First-principles data

At the r2SCAN+rVV10 level, the reaction O-SiH(NMe2)2* + H → O-SiH(NMe2)(NMeCH2)* + H2 (hydrogen abstraction by a radical; following O-H* + SiH(NMe2)3 → O-SiH(NMe2)2* + HNMe2; the grafted Si is bonded to one O of the surface) on hydroxylated α-cristobalite SiO2(101) with 4.9 single silanols per nm² (slab model with a 1.63 nm² lateral cell) shows a ZPE contribution to the surface reaction barrier E_a, referenced to the adsorbed reactant of -0.08 eV, a zero-point correction to E_TS, with the separated reactants as the zero of energy of -0.07 eV, a ZPE(adsorbed state before reaction) − ZPE(separated reactants) of 0.01 eV and a change in zero-point energy from the separated reactants to the separated products of -0.11 eV. At the rev-vdW-DF2 level, the reaction CCCCC* → CCC* + C2* on Al/Rh-terminated RhAl(110) (remark: not checked against measurements) shows a reaction energy relative to isolated adsorbed species, without coadsorbate interactions of 0.37 eV. According to r2SCAN meta-GGA, a Zn atom (bonded to 4 O; 3.89 Å from the defect) at an O vacancy holding one H (charge -1; as H on metal; the missing O was bonded to 1 In, 1 Ga and 1 Zn; nearest metals Zn at 1.5 Å, Ga at 1.6 Å, In at 2.4 Å, Ga at 3.1 Å and Zn at 3.3 Å) in non-crystalline In–Ga–Zn oxide with [In]:[Ga]:[Zn] = 1:3:2 (remark: not checked against measurements; a learned potential made the glass; the structure isn't a minimum in HSE06; metals trap two of the electrons, and in HSE06 such forms are almost never as stable as charge +1; without the cell's charged background, about 0.2 eV higher per unit of positive charge; with the core hole its sign may differ) has a Zn 1s binding energy shift without final-state effects, relative to the Zn average in the defect-free film of 0.14 eV and a Zn 1s BE shift (initial state only, same atom, defective minus pristine) of -0.09 eV. At the HSE06 hybrid DFT level, interstitial O2 in a-InGaZnO with In:Ga:Zn = 1:1:2 (void-adjacent site where it sits as triplet O2 in charge state 0, neither O bonded to a metal) (remark: a learned potential made the glass; not checked against measurements, and a related check on crystals missed; one site in one model) shows a (−/0) level's depth below the conduction band minimum of 0.65 eV. According to DFT-LDA, Al-doped anatase TiO2 with 2 Al substituting for Ti and 1 oxygen vacancy per 24 formula units (space group P2/m, lowest-energy configuration sampled, fully relaxed at zero pressure, a ≤ b in the parent anatase frame) (remark: the same calculation in PBEsol on the r2SCAN+rVV10 structure missed its lab check) has an a-axis high-frequency permittivity ε_∞ of 6.41, a bb component of the electronic dielectric tensor of 6.22 and an optical permittivity ε_∞ along c of 5.89. According to HSE06 on r2SCAN geometries, an O atom (bonded to 2 In and 2 Zn; 3.06 Å from the defect) at an O vacancy (charge 0; the missing O was bonded to 1 In, 1 Ga and 1 Zn; nearest metals Ga at 1.5 Å, In at 1.7 Å, Zn at 2.0 Å, Ga at 3.1 Å and Zn at 3.5 Å) in non-crystalline In–Ga–Zn oxide with [In]:[Ga]:[Zn] = 2:1:1 (remark: such values missed their lab check; a learned potential made the glass) has a ¹⁷O C_Q of -1.75 MHz. At the HSE06 hybrid DFT level, Ga_Hf defect near the interface between amorphous HfO2 and the amorphous InGaZn4O7 beneath it (7-coordinated site (all O) in amorphous HfO2, 6.1 Å away from interface 1) (remark: one site in one model; a metastable level; this method missed its lab check) shows an ε(0/-1) − E_VBM, a-InGaZn4O7 of 1.27 eV, a trap level (0/-1) below E_C of a-InGaZn4O7 of 1.20 eV, an ε(0/-1) − E_VBM, a-HfO2 of 1.15 eV and a trap level (0/-1) below E_C of a-HfO2 of 4.41 eV. According to r2SCAN+rVV10, the reaction SiHCl3(g) → SiHCl2* + Cl* (dissociative adsorption; the two halves go to the two atoms of one dimer) at whichever two nearby dimer atoms give the lowest path (bare Si and bare Si) on clean Si(001)-(2×1) under −3.0% biaxial strain (slab model with a 2.22 nm² lateral cell) (remark: this method missed its lab check on barriers) has a transition-state energy relative to the adsorbed state of 0.19 eV, a transition state energy with respect to the isolated reactants of -0.23 eV, a reverse barrier height E_b,rev of 2.17 eV and an overall energy barrier (largest rise from any state to a later one) of 0.19 eV.